Calculated properties

Compound  Symmetry  Functional  Magnetic moment [μ_B/atom]
Mn3Fe3SnGe  P-6m2, #187  DFT-PBEsol  1.31